Simulation summary

HSE06 hybrid DFT predicts that sodium magnesium tin sulfide (Na$_{2}$MgSnS$_{4}$) (space group I-4) has a calculated band gap of 3.44 eV.